Q: What does r²SCAN give for CaPd4Ge2 (space group P42/mnm)?
A: The defect-free London length λL calculated with r2SCAN, including the spin-orbit correction if any is 53 nm, the ξ_clean (r²SCAN, incl. spin-orbit coupling correction, if any) is 1211 nm, the λ⟨ω²⟩ (r2SCAN, with any SOC correction) is 113 meV² and the ω_log is 13.6 meV.

Q: What does r²SCAN give for Ba2Ga (space group I4/mmm)?
A: The defect-free London length λL calculated with r2SCAN, including the spin-orbit correction if any is 67 nm, the ξ_clean (r²SCAN, incl. spin-orbit coupling correction, if any) is 3598 nm, the electron–phonon coupling constant times mean square phonon energy is 34 meV² and the Allen-Dynes logarithmic average frequency ωln (r2SCAN, any SOC correction included) is 7.5 meV.

Q: What does r²SCAN give for Ca2ScO3 (space group Immm)?
A: The defect-free London length λL calculated with r2SCAN, including the spin-orbit correction if any is 54 nm, the ξ_clean (r²SCAN, incl. spin-orbit coupling correction, if any) is 2692 nm, the λ⟨ω²⟩ (r2SCAN, with any SOC correction) is 515 meV², the Allen-Dynes logarithmic average frequency ωln (r2SCAN, any SOC correction included) is 35.4 meV and the Jd (clean limit) is 1.27 MA/cm².

Task: estimate the r²SCAN result for Zr2AlN (space group P63/mmc).
Answer: defect-free London length λL calculated with r2SCAN, including the spin-orbit correction if any 57 nm, ξ_clean (r²SCAN, incl. spin-orbit coupling correction, if any) 1819 nm, λ⟨ω²⟩ (r2SCAN, with any SOC correction) 367 meV² and Allen-Dynes logarithmic average frequency ωln (r2SCAN, any SOC correction included) 24.4 meV

Task: estimate the r²SCAN result for Ba4O3 (space group R-3m).
Answer: defect-free London length λL calculated with r2SCAN, including the spin-orbit correction if any 97 nm, ξ_clean (r²SCAN, incl. spin-orbit coupling correction, if any) 3382 nm, electron–phonon coupling constant times mean square phonon energy 129 meV² and Allen-Dynes logarithmic average frequency ωln (r2SCAN, any SOC correction included) 11.2 meV

Q: What does r²SCAN give for Nb4AlC3 (space group P63/mmc)?
A: The defect-free London length λL calculated with r2SCAN, including the spin-orbit correction if any is 76 nm, the ξ_clean (r²SCAN, incl. spin-orbit coupling correction, if any) is 1266 nm, the λ⟨ω²⟩ (r2SCAN, with any SOC correction) is 650 meV² and the Allen-Dynes logarithmic average frequency ωln (r2SCAN, any SOC correction included) is 29.8 meV.

Task: estimate the r²SCAN result for CaRuB (space group P4/nmm).
Answer: defect-free London length λL calculated with r2SCAN, including the spin-orbit correction if any 61 nm, ξ_clean (r²SCAN, incl. spin-orbit coupling correction, if any) 2385 nm, λ⟨ω²⟩ (r2SCAN, with any SOC correction) 361 meV² and Allen-Dynes logarithmic average frequency ωln (r2SCAN, any SOC correction included) 20.5 meV

Task: estimate the r²SCAN result for Zr3GaN (space group Cmcm).
Answer: defect-free London length λL calculated with r2SCAN, including the spin-orbit correction if any 61 nm, ξ_clean (r²SCAN, incl. spin-orbit coupling correction, if any) 1089 nm, λ⟨ω²⟩ (r2SCAN, with any SOC correction) 267 meV² and Allen-Dynes logarithmic average frequency ωln (r2SCAN, any SOC correction included) 20.6 meV

Task: estimate the r²SCAN result for Ti2SiC MAX phase.
Answer: defect-free London length λL calculated with r2SCAN, including the spin-orbit correction if any 49 nm, ξ_clean (r²SCAN, incl. spin-orbit coupling correction, if any) 2135 nm, λ⟨ω²⟩ (r2SCAN, with any SOC correction) 511 meV² and Allen-Dynes logarithmic average frequency ωln (r2SCAN, any SOC correction included) 27.4 meV

Q: What does r²SCAN give for Mg3NiSi3 (space group C2/m)?
A: The defect-free London length λL calculated with r2SCAN, including the spin-orbit correction if any is 53 nm, the ξ_clean (r²SCAN, incl. spin-orbit coupling correction, if any) is 1557 nm, the electron–phonon coupling constant times mean square phonon energy is 261 meV² and the Allen-Dynes logarithmic average frequency ωln (r2SCAN, any SOC correction included) is 17.8 meV.

Task: estimate the r²SCAN result for LaNiSi2 (space group Cmcm).
Answer: defect-free London length λL calculated with r2SCAN, including the spin-orbit correction if any 54 nm, ξ_clean (r²SCAN, incl. spin-orbit coupling correction, if any) 1148 nm, λ⟨ω²⟩ (r2SCAN, with any SOC correction) 274 meV² and Allen-Dynes logarithmic average frequency ωln (r2SCAN, any SOC correction included) 21.6 meV

Task: estimate the r²SCAN result for Nd2Zn2Ga3 (space group Cmcm).
Answer: defect-free London length λL calculated with r2SCAN, including the spin-orbit correction if any 80 nm, ξ_clean (r²SCAN, incl. spin-orbit coupling correction, if any) 3693 nm, λ⟨ω²⟩ (r2SCAN, with any SOC correction) 78 meV² and Allen-Dynes logarithmic average frequency ωln (r2SCAN, any SOC correction included) 12.9 meV